Calculated properties

Compound & Case & Theory & Remark & Result \\
\hline
O vacancy plus H close to the interface between amorphous Al2O3 and β-phase Ga2O3(-201) & within non-crystalline Al2O3, 5.0 Å from interface no. 1 & HSE06 hybrid DFT & one site in one model; the passivant doesn't stay bonded at the defect; this method missed its lab check & defect transition energy (+3/+1) measured upward from the top of the β-Ga2O3 valence band 3.17 eV \\
vacant oxygen site near the boundary between amorphous SiO2 and the (010) face of β-phase Ga2O3 & 3.1 Å from interface 1 in a-SiO2, coordinated by 2 Si & HSE06 hybrid DFT & one site in one model; a metastable level; a nearby site is lower; a lower state of another sort isn't counted; this method missed its lab check & defect transition energy (+2/+1) measured upward from the top of the β-Ga2O3 valence band 3.10 eV; transition level below conduction band of β-Ga2O3 (+2/+1) 1.09 eV; (+2/+1) charge transition level above the VBM of amorphous SiO2 3.51 eV; (+2/+1) charge transition level below the CBM of amorphous SiO2 3.97 eV; defect transition energy (+1/0) measured upward from the top of the β-Ga2O3 valence band 1.13 eV; transition level below conduction band of β-Ga2O3 (+1/0) 3.06 eV \\